Simulation summary

rhombohedral ordered Ba0.5Sr0.5TeO3 (R-3, rhombohedral) by r²SCAN+D4 → lowest optical phonon at the zone centre (negative if imaginary) 74.31 cm⁻¹, mean electronic relative permittivity 3.337, long-wavelength refractive index (mean over directions) 1.827, birefringence (extraordinary less ordinary index) -0.164
tetragonal Zr6WPt (I4/mmm, tetragonal) by DFT-r2SCAN → lowest optical phonon at the zone centre (negative if imaginary) 98.38 cm⁻¹
tetragonal CaPbSe2 (P4/mmm, tetragonal), in the SrPbSe2 lattice by DFT-PBEsol → lowest optical phonon at the zone centre (negative if imaginary) 42.06 cm⁻¹
Ba2CuO3 (Immm), +1% uniaxial strain along [001] by DFT-PBEsol → lowest optical phonon at the zone centre (negative if imaginary) 88.37 cm⁻¹